Computed values

Compound  Space group  System  experimental value  Functional  Result
Rb3NdAc2S6  C2/m  -  -  r²SCAN+rVV10  average electron effective mass 0.59 m_0
Tl3Bi2ScS6  C2/m  -  -  r²SCAN+rVV10  electron density-of-states effective mass 0.50 m_0; NC (300 K) 8.9e+18 per cm³; CB1–CB2 separation 1.02 eV; effective hole mass 0.66 m_0; density-of-states mass md* for holes 0.72 m_0; Nv at room temperature 1.5e+19 per cm³
ZnMn3Nb2O9  P3c1  -  -  HSE06  calculated band-gap energy 3.2 eV
MoFe2Rh5  I4/mmm  -  -  r2SCAN  optical reflectivity R at 450 nm 71 %; optical reflectivity R at 550 nm 73 %; optical reflectivity R at 633 nm 72 %; optical reflectivity R at 650 nm 72 %
BaCa2Ga2  I4/mmm  -  -  r2SCAN  Ca quadrupolar coupling magnitude 0.203 MHz; highest Ca NQR frequency 0.044 MHz; Vzz(Ga) -2.53 ×10²¹ V/m²; gallium electric field gradient (EFG) asymmetry parameter 0.00; Ga quadrupolar coupling magnitude 10.5 MHz; highest Ga NQR frequency 5.23 MHz
K3Tb3PaS8  R-3m  -  -  r²SCAN+rVV10  V/N 28 A^3/atom
Li2NpCl6  P42/mnm  -  -  r2SCAN  electron density-of-states effective mass 19 m_0; NC (300 K) 2.1e+21 per cm³; energy separation to the next conduction band of the same spin 0.00 eV; effective hole mass 13 m_0; density-of-states mass md* for holes 8.4 m_0; Nv at room temperature 6.1e+20 per cm³
MgHfPd2Sb2  I-42d  -  -  r2SCAN  ΔEf -0.8 eV/atom
wurtzstannite CZGeS  -  -  band gap 2.2 eV (orthorhombic)  HSE06  calculated band-gap energy 1.8 eV
KMnO4  Pnma  -  -  r2SCAN  C44 1.7 GPa; C55 13.4 GPa; C66 7.9 GPa
Rb3Pu(PO4)2  C2/m  -  -  r²SCAN+U  V/N 17 A^3/atom
Li2BaCd2Ge2  R-3m  -  -  r2SCAN  number of 5p electrons per barium atom in filled states 6.0; centre of gravity of the occupied Ba 5p states with respect to the Fermi energy -13.72 eV; number of 4d electrons per cadmium atom in filled states 10; centre of gravity of the occupied Cd 4d states with respect to the Fermi energy -9.12 eV; number of 4s electrons per germanium atom in filled states 1.7; centre of gravity of the occupied Ge 4s states with respect to the Fermi energy -8.07 eV
Bi2MgTiO6  P1  -  -  r2SCAN  hull distance 25 meV atom⁻¹; cohesive energy Ec 5.04 eV/atom; ρ 7.12 g/cc; energy of formation including the spin-orbit interaction -2.151 eV/atom
SrCu2GeSi  I4mm  -  -  r2SCAN  number of 3d electrons per copper atom in filled states 9.7; centre of gravity of the occupied Cu 3d states with respect to the Fermi energy -3.35 eV; number of 4s electrons per germanium atom in filled states 1.6; centre of gravity of the occupied Ge 4s states with respect to the Fermi energy -8.67 eV; number of 4p electrons per germanium atom in filled states 3.5; centre of gravity of the occupied Ge 4p states with respect to the Fermi energy -2.80 eV
Ca2ZnBiSb  Pmmn  -  -  r²SCAN+rVV10  C11 96.0 GPa; C12 23.2 GPa; C13 26.8 GPa; C22 64.3 GPa; C23 25.6 GPa; C33 68.4 GPa
Eu4P2I3  P-3m1  151Eu Mössbauer spectrum  -  r²SCAN+rVV10  average isomer shift relative to EuF3 -8.4 mm/s